DFT results

compound, space group, theory, effective mass of electrons [m₀]
trigonal ZrAl2Ba3O8, P-3m1, r2SCAN, 2.20